Calculated properties

LDA gives Al2CaGe2 (C2/m) a density of electronic states g(E) within roughly 0.4 eV on either side of the Fermi level of 0.125 states/eV per atom. r2SCAN predicts that B4Mo3Ti (Pmm2) has a resistivity ρ at 300 K of 18.0 μΩ cm.